First-principles data

Formula  System  Theory  Remark  log10 of the net rate per site in s⁻¹ at 150 °C, for this reaction in the absence of competing ones  log10 of the net rate per site in s⁻¹ at 250 °C, for this reaction in the absence of competing ones  log10 of the net rate per site in s⁻¹ at 350 °C, for this reaction in the absence of competing ones
a-SiO2 with an OH site density of 4.1 sites/nm²  reaction O-[C4H12NSi]* + MoCp2H2 → O-MoH(C5H5)2* + [C4H12NSi]H (MoCp2H2 = bis(cyclopentadienyl)dihydridomolybdenum) at a full inhibitor layer of bis(dimethylamino)dimethylsilane (bound by SiMe2(NMe2)2 + H* → SiC4H12N* + C2H7N; 2.1 per nm²), 1.45 nm² cell, gas at 10 Pa  transition-state theory on r²SCAN+rVV10  not checked against measurements; from a constrained structure, not a true saddle; one patch of a glass that a learned potential made; the slab has a lower form; with estimated vibrations  -38.4  -31.1  -26.2